- Ta6NbAl (No. 200): r²SCAN reflectance (450 nm) 55 %, reflectance (550 nm) 63 %, reflectance (633 nm) 63 %, reflectance (650 nm) 63 %